When a free-standing 1.26 nm diameter [100] nanowire of Mo (Im-3m) (25 atoms per repeat) is calculated with DFT (r2SCAN), the density of states at the Fermi level is 0.976 states/(eV atom).
When an O atom (bonded to 3 In and 1 Zn; 3.59 Å from the defect) at interstitial H (charge -1; as a hydroxyl; nearest metals In at 2.5 Å, Zn at 2.7 Å, In at 2.7 Å, In at 2.8 Å and Zn at 3.1 Å) in a-In–Ga–Zn–O with cation ratio In:Ga:Zn = 3:1:1 is calculated with DFT (r2SCAN) (remark: such values missed their lab check; a learned potential made the glass; it may ionize in a larger cell; metals trap two of the electrons, and in HSE06 such forms are almost never as stable as charge +1), the quadrupole coupling C_Q of ¹⁷O is 2.08 MHz and the field-gradient asymmetry η is 0.08.
When Nb on Si's site in NbSi2 (P6222) is calculated with PBEsol + dilute-defect thermodynamics (remark: not checked against measurements), the effective (Arrhenius) formation energy at 300 °C (stoichiometric crystal) is 3.36 eV, the effective (Arrhenius) formation energy at 300 °C (0.2 at.% excess Nb) is 0.00 eV and the effective (Arrhenius) formation energy at 300 °C (0.2 at.% excess Si) is 6.59 eV.
When the gas-phase reaction CHCCHCCF2 → CHCCCCF2 + H is calculated with CCSD(T)//PBE0-D3(BJ), the reaction enthalpy at 298 K is 347.4 kJ/mol.
When an In atom (bonded to 5 O at 2.03 to 2.20 Å) in amorphous InGaZnO4 with a low mass density of 4.75 g cm⁻³ (pristine, quenched model 7) is calculated with r2SCAN with semicore states (remark: such values missed their lab check, which had only other elements; a learned potential made the glass), the quadrupole coupling C_Q of ¹¹⁵In is 173 MHz.
We ran r2SCAN+rVV10 on rescaled r2SCAN geometries on O trapped at a vacancy in Ag (Fm-3m) (remark: not checked against measurements) and found that its log10 of the vacancies per host atom needed to trap half of the O (100 °C) is -8.4, its log10 of the vacancies per host atom needed to trap half of the O (400 °C) is -5.2 and its log10 of the vacancies per host atom needed to trap half of the O (800 °C) is -3.8.
We ran optB88-vdW//rev-vdW-DF2 on the reaction Ru(acac)2(CO)2* → Ru(acac)2(CO)* + CO* on Ru(0001) precovered with 7.5 H per nm² (1.59 nm² cell, acac: acetylacetonate) (remark: the same calculation in rev-vdW-DF2 missed its lab check on clean surfaces' barriers; any barrier to entering the layer is left out) and found that its energy of the transition state relative to the gas-phase reactant is -2.38 eV.
We ran ωB97X-D3(BJ) on gaseous RhCp(CO)(PF3) (name: carbonyl(cyclopentadienyl)(trifluorophosphine)rhodium) and found that its Hirshfeld charge on the Rh atom is 0.16 e, its Hirshfeld charge on the cyclopentadienyl ligand is -0.06 e, its Hirshfeld charge on the carbonyl ligand is -0.07 e and its Hirshfeld charge on the trifluorophosphine ligand is -0.03 e.
When heavily doped InGaZnO4 (R3m) in which 3.1×10²¹ zirconium atoms per cm³ replace 25% of the gallium atoms (periodically doped crystal, Ga and Zn segregated by layer, neutral dopants, cell held at the pristine r2SCAN size and shape, no spin-orbit interaction) is calculated with HSE06 on r2SCAN geometries (remark: not checked against measurements; the Fermi level is uncertain), the Fermi level above the conduction band edge is 2.018 eV.
We ran r2SCAN+rVV10 on the reaction Hf-O + H2O → Hf-OH + H-O of one molecule with one Hf-O bond in HfSiO4 in non-crystalline form (at the bond giving the lowest saddle point located) (remark: barely checked against measurements; a learned potential made the glass; probably about 0.2 eV too low, to judge by coupled cluster on molecules; the search is unsure in glasses with a metal; the molecule may have easier ways to react; the attacked bond doesn't fully break) and found that its activation barrier (from the molecule's lowest state beside the bond) is 0.47 eV.
We ran RPBE//r2SCAN+rVV10 on the reaction Cu* + PMe3(g) → Cu(PMe3)* at a top Cu atom (originally bonded to 4 Cl) on CuCl2 surface with (001) orientation (1.67 nm² surface cell) (remark: not checked against measurements; a lower magnetic state may exist; a state may be metastable; its electronic state is in doubt) and found that its reaction energy of the ligand's uptake is -0.17 eV.
We ran optB86b-vdW on r2SCAN geometries on Pt diffusing by the vacancy mechanism in AlNi (#221) (substitutional on the Ni site, paired with V_Ni) (remark: the same calculation in r2SCAN missed its lab check) and found that its activation energy of diffusion at a fixed vacancy concentration is 2.65 eV.